First-principles data

[MACE-MPA-0 (machine-learned potential)] hexagonal TiMo3N4 in P-6m2, No. 187: energy of formation = -0.7 eV per atom
[r2SCAN meta-GGA] monoclinic Al3In3Ga2P2As6 in Pm, No. 6 (remark: doubtful: it includes the strain energy of another functional's geometry): energy of formation = -0.5 eV per atom
[r2SCAN meta-GGA] monoclinic SnPb2Mg3Se6 in C2/m, No. 12: energy of formation = -1.0 eV per atom
[DFT (PBE)] BaPb2Ti3O9 in P3m1: energy of formation = -2.6 eV per atom
[DFT-LDA] cubic Ba3SrCl8 in Pm-3m, No. 221: energy of formation = -3.0 eV per atom
[PET-OMat-S (machine-learned potential)] cubic TaC in F-43m, No. 216: energy of formation = -0.1 eV per atom [measured: TaC (NaCl type, Fm-3m): formation enthalpy = -34.2 kcal/mol (298 K)]
[AM05] monoclinic In2Ga3AlN6 in Cm, No. 8: energy of formation = -0.5 eV per atom
[BLYP] NaYS2 in R-3m (remark: doubtful: it includes the strain energy of another functional's geometry): energy of formation = -2.0 eV per atom
[SevenNet-l3i5 (machine-learned potential)] tetragonal Sr2TiRuO6 in P4/mmm, No. 123: energy of formation = -2.5 eV per atom
[DFT (PBE)] cubic OsRhAl2 in Fm-3m, No. 225 (remark: doubtful: it includes the strain energy of another functional's geometry): energy of formation = -0.7 eV per atom
[r²SCAN+rVV10] W2Mo2Se3Te5 in Pm (remark: doubtful: it includes the strain energy of another functional's geometry): energy of formation = -0.3 eV per atom
[PBE+D3(BJ)] rhombohedral TaS2 in R-3m, No. 166, atomically thin sheet, number of layers: 1: energy of formation = -1.0 eV per atom